LuMoO₄ (C2/c, no. 15)
functional: r2SCAN+U
energy separation to the next valence band of the same spin: 0.03 eV

Ni₂ScGeO₆ (P1, no. 1)
functional: r2SCAN+U
energy separation to the next valence band of the same spin: 0.22 eV

Ba₃Cu₂O₄F₂ (I4/mmm, no. 139)
functional: r²SCAN
energy separation to the next valence band of the same spin: 0.00 eV

Hg₂F₅ (P1̄, no. 2)
functional: r²SCAN
energy separation to the next valence band of the same spin: 0.01 eV

Ca₂CeWO₆ (R3̄, no. 148)
functional: r2SCAN+U
energy separation to the next valence band of the same spin: 0.56 eV

CaFe₄Si₆ (I4̄2m, no. 121)
functional: r²SCAN
energy separation to the next valence band of the same spin: 0.02 eV

NaCu₂UCl₈ (P1̄, no. 2)
functional: r2SCAN+U
energy separation to the next valence band of the same spin: 0.14 eV

ScUS₄ (C2/m, no. 12)
functional: r2SCAN+rVV10
energy separation to the next valence band of the same spin: 0.01 eV

MnNbF₆ (P1̄, no. 2)
functional: r2SCAN+U
energy separation to the next valence band of the same spin: 2.28 eV

NpNbO₄ (C2/c, no. 15)
functional: r²SCAN
energy separation to the next valence band of the same spin: 0.00 eV

SrBeNpN3 (P21/m)
functional: r²SCAN
energy separation to the next valence band of the same spin: 0.34 eV

CuCrGeS₄ (Imma, no. 74)
functional: r²SCAN
energy separation to the next valence band of the same spin: 0.00 eV

kutnahorite (CaMn(CO₃)₂)
functional: r2SCAN+U
energy separation to the next valence band of the same spin: 0.00 eV

Ba2BiRuO6 (P63/mmc)
functional: r²SCAN
energy separation to the next valence band of the same spin: 0.00 eV

Fr2CoS2 (Ibam)
functional: r2SCAN+rVV10
energy separation to the next valence band of the same spin: 0.00 eV

Co(PO₄)(OH) (P1̄, no. 2)
functional: r2SCAN+U
energy separation to the next valence band of the same spin: 0.00 eV